## P4_2/mnm TiO2(100) on Cmc2_1 Mg2PN3(100)
r2SCAN+rVV10 with HSE06 band edges results
valence offset (film less substrate): -2.15 eV
conduction offset (film less substrate): -3.92 eV

## Pmc21 AlInN2(100) [wurtzite (11-20)] on R-3m RbLuO2(0001)
r2SCAN+rVV10 with HSE06 band edges results
valence offset (film less substrate): -1.74 eV
conduction offset (film less substrate): -4.39 eV

## Pm-3m RbHgF3(110) on P4_2/mnm SnO2(100)
r2SCAN+rVV10 with HSE06 band edges results
valence offset (film less substrate): 1.37 eV
conduction offset (film less substrate): 0.744 eV

## F-43m InP(100) on Pca2_1 PtGeSe(010)
r2SCAN+rVV10 with HSE06 band edges results
valence offset (film less substrate): -0.389 eV
conduction offset (film less substrate): 0.0954 eV

## Pnma La2TiO5(100) on R-3m NaHoS2(10-14), fit 2
r2SCAN+rVV10 with HSE06 band edges results
remark: 4f levels left out
valence offset (film less substrate): -1.37 eV
conduction offset (film less substrate): 0.619 eV

## I-42d SiO2(001) on Ia-3 Sc2O3(100), fit 2
r2SCAN+rVV10 with HSE06 band edges results
valence offset (film less substrate): -1.29 eV
conduction offset (film less substrate): 0.853 eV

## Pnma CaTiO3(100) on Fm-3m Li2Se(110)
r2SCAN+rVV10 with HSE06 band edges results
valence offset (film less substrate): -2.30 eV
conduction offset (film less substrate): -2.05 eV

## Fm-3m NiO(100) on P2_1/c SrBiO3(010)
r2SCAN+rVV10 with HSE06 band edges results
valence offset (film less substrate): -0.929 eV
conduction offset (film less substrate): 2.61 eV